BaSc4O7 (Pmn21, No. 31), fixed BaGa4O7 cell
functional: HSE
energy at which optical absorption first reaches 10 per micrometre: 6.374 eV
R at 589 nm: 10.01 %
589 nm refractive index: 1.926
imaginary refractive index (589 nm): 0.000
193 nm refractive index: 2.640
imaginary refractive index (193 nm): 0.178

SrBi2S4 (Cmcm)
functional: TPSS
energy at which optical absorption first reaches 10 per micrometre: 2.089 eV
R at 589 nm: 40.89 %
589 nm refractive index: 4.489
imaginary refractive index (589 nm): 0.500
193 nm refractive index: 1.375
imaginary refractive index (193 nm): 1.480

antimony sulfide (R-3c, No. 167)
functional: TM
energy at which optical absorption first reaches 10 per micrometre: 2.021 eV
R at 589 nm: 36.01 %
589 nm refractive index: 3.920
imaginary refractive index (589 nm): 0.544
193 nm refractive index: 1.626
imaginary refractive index (193 nm): 1.594
observed: Sb2S3 (amorphous): refractive index 2.943 (at 800 nm, ellipsometry)

MgZn5S6 (C222, No. 21)
functional: r²SCAN
energy at which optical absorption first reaches 10 per micrometre: 4.260 eV
R at 589 nm: 17.20 %
589 nm refractive index: 2.417
imaginary refractive index (589 nm): 0.000
193 nm refractive index: 3.040

LiAgCrO4 (I-4, No. 82), +3.6% uniaxial strain parallel to [001]
functional: HSE
energy at which optical absorption first reaches 10 per micrometre: 3.519 eV
R at 589 nm: 11.39 %
589 nm refractive index: 2.019
imaginary refractive index (589 nm): 0.000
193 nm refractive index: 1.940
imaginary refractive index (193 nm): 0.698

SnTiO3 (R-3c, No. 167)
functional: optB88-vdW
energy at which optical absorption first reaches 10 per micrometre: 2.219 eV
R at 589 nm: 34.74 %
589 nm refractive index: 3.848
imaginary refractive index (589 nm): 0.290
193 nm refractive index: 1.573
imaginary refractive index (193 nm): 2.238

Cu3AgZn2Si2Te8 (C2, No. 5)
functional: GGA-PBEsol
energy at which optical absorption first reaches 10 per micrometre: 1.211 eV
R at 589 nm: 33.56 %
589 nm refractive index: 3.534
imaginary refractive index (589 nm): 0.848
193 nm refractive index: 1.421
imaginary refractive index (193 nm): 2.245

Sr2AgO2I (R-3m, No. 166), fixed Sr2AgO2Br cell
functional: HSE
energy at which optical absorption first reaches 10 per micrometre: 4.374 eV
R at 589 nm: 11.51 %
589 nm refractive index: 2.027
imaginary refractive index (589 nm): 0.000
193 nm refractive index: 1.822
imaginary refractive index (193 nm): 0.491